Simulation summary

With LAK on r²SCAN geometries, we obtain for an In atom (neighbours O at 2.10, 2.11, 2.17, 2.17 and 2.35 Å; H at 2.17 Å; nearest metal Zn at 3.08 Å; 2.17 Å from the defect) at an O vacancy holding one H (charge 0; as H on metal; the missing O was bonded to 2 In, 1 Ga and 1 Zn; nearest metals Zn at 1.9 Å, Ga at 1.9 Å, In at 2.0 Å, In at 2.4 Å and Zn at 3.2 Å) in amorphous InGaZnO₄ cooled from the melt at 3 K/ps (remark: not checked against measurements; a learned potential made the glass; it may ionize in a larger cell; the isotropic part lacks core polarization; this form is never the stable one in HSE06) an isotropic hyperfine constant A_iso of ¹¹⁵In of 77.0 MHz, an A_min(¹¹⁵In) (hyperfine principal value of smallest magnitude) of 68.0 MHz, an intermediate-magnitude principal value of the ¹¹⁵In hyperfine tensor of 70.0 MHz and a largest-magnitude eigenvalue of the In-115 hyperfine matrix of 93.0 MHz.